First-principles data

## the reactant complex of the gas-phase ligand exchange ZrHCl3 + BH3 → ZrH2Cl2 + BH2Cl, singlet
ωB97X-D3(BJ) results
Mayer bond order of the additional H–B bond between the two reactants: 0.70
Σq_Hirshfeld (atoms of reactant 1): 0.13 e